Simulation summary

1. bare Cu(111), reaction Hf(OtBu)4 → Hf(OtBu)3* + OtBu* (Hf(OtBu)4 = tetrakis(tert-butoxo)hafnium) at a full inhibitor layer of butylphosphonic acid (bound by BuPO3H2 → PC4H10O3* + ½ H2; 5.4 per nm²), less one molecule per cell,, 1.48 nm² cell, gas at 10 Pa: transition-state theory on optB88-vdW//r2SCAN+rVV10 (remark: not checked against measurements; a surface atom is drawn up, over an unknown barrier; from a constrained structure, not a true saddle; the inhibitors move aside, over an unknown barrier; the reference layer relaxed to a lower form; with estimated vibrations) log10 of the rate constant of the reaction from the adsorbed state in s⁻¹ (250 °C) -18.5
2. amorphous Si<sub>3</sub>N<sub>4</sub> with 4.3 NH<sub>2</sub> and 4.3 NH per 100 Å² of surface, reaction [CH3O3S]* + MoCl5 → Cl* + [CH3O3S]MoCl4 at a full inhibitor layer of methanesulfonic acid (bound by MeSO3H + NH2* → CH3SO3* + NH3; 3.4 per nm²), less one molecule per cell,, at a gas pressure of 10 Pa, in a 1.16 nm² simulation cell: transition-state theory on HSE06-D3(BJ)//r2SCAN+rVV10 (remark: not checked against measurements; from a constrained structure, not a true saddle; its edge-sharing tetrahedra may be unusually reactive; one patch of a glass that a learned potential made; the slab has a lower form; with estimated vibrations) log10 of the rate constant of the reaction from the adsorbed state in s⁻¹ (400 °C) -10.2
3. amorphous SiO<sub>2</sub> surface with an OH density of 4.1 nm⁻², reaction O-[C3H9Si]* + HfI4 → O-HfI3* + [C3H9Si]I at a full inhibitor layer of (dimethylamino)trimethylsilane (bound by SiMe3(NMe2) + H* → SiC3H9* + C2H7N; 2.8 per nm²), less one molecule per cell,, at a gas pressure of 10 Pa, in a 1.45 nm² simulation cell: transition-state theory on HSE06-D3(BJ)//r2SCAN+rVV10 (remark: not checked against measurements; an unconfirmed saddle; one patch of a glass that a learned potential made; the slab has a lower form; with estimated vibrations) log10 of the rate constant of the reaction from the adsorbed state in s⁻¹ (250 °C) -9.6
4. amorphous Al<sub>2</sub>O<sub>3</sub> surface with an OH density of 7.2 nm⁻², reaction O-H* + MoCl5 → O-MoCl4* + HCl at a full inhibitor layer of phenol (bound by phenol + OH* → C6H5O* + H2O; 3.6 per nm²), at a gas pressure of 10 Pa, in a 1.11 nm² simulation cell: transition-state theory on HSE06-D3(BJ)//r2SCAN+rVV10 (remark: not checked against measurements; from a constrained structure, not a true saddle; its electronic state is in doubt; one patch of a glass that a learned potential made; the slab has a lower form; with estimated vibrations) log10 of the rate constant of the reaction from the adsorbed state in s⁻¹ (400 °C) -8.1
5. pristine W(110), reaction Mo(NtBu)2(NMe2)2 → Mo(NtBu)(NMe2)2* + NtBu* (Mo(NtBu)2(NMe2)2 = bis(tert-butylimido)bis(dimethylamido)molybdenum) at a full inhibitor layer of aniline (bound by aniline → C6H6N* + ½ H2; 2.0 per nm²), at a gas pressure of 10 Pa, in a 1.48 nm² simulation cell: transition-state theory on rev-vdW-DF2//r2SCAN+rVV10 (remark: not checked against measurements; an unconfirmed saddle; with estimated vibrations) log10 of the rate constant of the reaction from the adsorbed state in s⁻¹ (250 °C) -14.7
6. amorphous HfO<sub>2</sub> surface with an OH density of 6.7 nm⁻², reaction O-H* + Ru(tmm)(CO)3 → O-Ru(CO)3(tmm·H)* (Ru(tmm)(CO)3 = tricarbonyl(trimethylenemethane)ruthenium) at a full inhibitor layer of acetylacetone (enol) (bound by Hacac + OH* → C5H7O2* + H2O; 3.3 per nm²), less one molecule per cell,, at a gas pressure of 10 Pa, in a 1.19 nm² simulation cell: transition-state theory on optB88-vdW//r2SCAN+rVV10 (remark: not checked against measurements; a higher saddle may lie on the way; an unconfirmed saddle; one patch of a glass that a learned potential made; with estimated vibrations) log10 of the rate constant of the reaction from the adsorbed state in s⁻¹ (250 °C) -5.3
7. dimerized Si(100)-(2×1) surface saturated with one H atom per dimer atom, reaction Si-H* + HfCl4 → Si-HfCl3* + HCl, at a gas pressure of 10 Pa, in a 1.18 nm² simulation cell: transition-state theory on optB88-vdW//r2SCAN+rVV10 (remark: r2SCAN+rVV10 missed its lab check on sticking probabilities; with estimated vibrations) log10 of the rate constant of the reaction from the adsorbed state in s⁻¹ (250 °C) -4.4
8. amorphous Ta<sub>2</sub>O<sub>5</sub> surface with an OH density of 4.7 nm⁻², reaction MoCl5 → MoCl4* + Cl* at a full inhibitor layer of acetylacetone (enol) (bound by Hacac + OH* → C5H7O2* + H2O; 3.1 per nm²), less one molecule per cell,, at a gas pressure of 10 Pa, in a 1.27 nm² simulation cell: transition-state theory on rev-vdW-DF2//r2SCAN+rVV10 (remark: not checked against measurements; from a constrained structure, not a true saddle; one patch of a glass that a learned potential made; the reference layer relaxed to a lower form; the slab has a lower form; with estimated vibrations) log10 of the rate constant of the reaction from the adsorbed state in s⁻¹ (400 °C) 9.2
9. pristine Ru(0001), reaction Hf(NMe2)4 → C8H23HfN4* + H* (by C-H scission; Hf(NMe2)4 = tetrakis(dimethylamido)hafnium) at a full inhibitor layer of acetylacetone (enol) (bound by Hacac → C5H7O2* + ½ H2; 2.5 per nm²), less one molecule per cell,, at a gas pressure of 10 Pa, in a 1.57 nm² simulation cell: transition-state theory on rev-vdW-DF2//r2SCAN+rVV10 (remark: not checked against measurements; with estimated vibrations) log10 of the rate constant of the reaction from the adsorbed state in s⁻¹ (250 °C) 4.9
10. clean (100) surface of TiN, reaction butanal → C4H8O* (in which its C bonds to the surface's N), at a gas pressure of 10 Pa, in a 1.16 nm² simulation cell: transition-state theory on optB88-vdW//r2SCAN+rVV10 (remark: r2SCAN+rVV10 missed its lab check on sticking probabilities; the path was followed in a higher electronic state; with estimated vibrations) log10 of the rate constant of the reaction from the adsorbed state in s⁻¹ (250 °C) 7.7
11. pristine Mo(110), reaction [C5H4N]* + Ru(EtCp)2 → EtCp* + [C5H4N]Ru(EtCp)* (Ru(EtCp)2 = bis(ethylcyclopentadienyl)ruthenium) at a full inhibitor layer of pyridine (bound by pyridine → C5H4N* + ½ H2; 4.6 per nm²), at a gas pressure of 10 Pa, in a 1.54 nm² simulation cell: transition-state theory on rev-vdW-DF2//r2SCAN+rVV10 (remark: not checked against measurements; from a constrained structure, not a true saddle; with estimated vibrations) log10 of the rate constant of the reaction from the adsorbed state in s⁻¹ (250 °C) -43.8
12. amorphous WO<sub>3</sub> with an OH density of 4.1 nm⁻², as a model of native W oxide, reaction [C2H5O]* + MoO2Cl2 → Cl* + [C2H5O]MoO2Cl at a full inhibitor layer of ethanol (bound by EtOH + OH* → C2H5O* + H2O; 3.4 per nm²), at a gas pressure of 10 Pa, in a 1.46 nm² simulation cell: transition-state theory on rev-vdW-DF2//r2SCAN+rVV10 (remark: not checked against measurements; from a constrained structure, not a true saddle; one patch of a glass that a learned potential made; the products lie above the transition state; with estimated vibrations) log10 of the rate constant of the reaction from the adsorbed state in s⁻¹ (400 °C) -1.5
13. hydroxylated m-ZrO<sub>2</sub>(-111) with 4.5 bridging OH/nm², reaction O-H* + Hf(NMe2)4 → O-Hf(NMe2)3* + HNMe2 (Hf(NMe2)4 = tetrakis(dimethylamido)hafnium) at a full inhibitor layer of butanal (bound by butanal + H* → C4H9O*; 3.0 per nm²), at a gas pressure of 10 Pa, in a 1.33 nm² simulation cell: transition-state theory on HSE06-D3(BJ)//r2SCAN+rVV10 (remark: not checked against measurements; an unconfirmed saddle; with estimated vibrations) log10 of the rate constant of the reaction from the adsorbed state in s⁻¹ (250 °C) -3.3